DFT results

1. CuPt-ordered InP0.5As0.5: GFN1-xTB (tight binding) lowest optical phonon at the zone centre (negative if imaginary) 28.82 cm⁻¹
2. TiTaVC3 (P3m1): SevenNet-l3i5 (machine-learned potential) (remark: without LO-TO splitting) highest zone-center phonon frequency 663 cm-1
3. NiNaKF4 (Fmm2), at 7.5 GPa: PET-OMat-S (machine-learned potential) volume 13.0 Å³/atom
4. Co4Mn3WP4 (Pm), +0.75% biaxial strain in the (100) plane: SevenNet-0 (machine-learned potential) volume 11.6 Å³/atom
5. ordered TiGe0.5Si1.5 (C222), +5.4% shear strain between [010] and [001]: r²SCAN mean distance to the nearest neighbour 2.537 Å, shortest distance from Ti to its first shell of neighbours 2.553 Å, longest distance from Ti to its first shell of neighbours 2.854 Å
6. TiSn3S8 (R-3m), +1% uniaxial strain along [1-100]: GGA-PBEsol volume 22.3 Å³/atom
7. NbRuN (P3m1): GGA-PBE volume 12.9 Å³/atom
8. HfTi3CP3 (R3m), -4.5% uniaxial strain along [0001]: revPBE volume 14.7 Å³/atom
9. WMnSrBaO6 (F-43m), at 8 GPa: PBEsol+U largest spin moment on one atom 4.210 μB
10. B4P2AsSb (Pmm2), -1% uniaxial strain along [001]: MACE-MPA-0 (machine-learned potential) (remark: without LO-TO splitting) highest zone-center phonon frequency 559 cm-1
11. NbRuPb2O6 (P4/mmm): PW91 net magnetic moment 0.11 μB/atom
12. ZnBa2As2 (Ibam): GGA-PBEsol formation energy -0.97 eV/atom
13. Co4WTa (F-43m), spins ferromagnetic: GGA-PBE volume 12.4 Å³/atom
14. ordered SnCd0.5Zn0.5O2 (P4/mmm): GGA-PBEsol lowest optical phonon at the zone centre (negative if imaginary) -289.9 cm⁻¹
15. AlAuSeTe (P3m1), at 2 GPa: SevenNet-0 (machine-learned potential) volume 27.5 Å³/atom
16. GeTe, sheet, -1.5% biaxial strain in its plane: RPBE hole mass (harmonic mean over directions) 0.142 m_e, energy relative to the unstrained cell 3.332 meV/atom, mean in-plane stress, positive in tension -0.675 N/m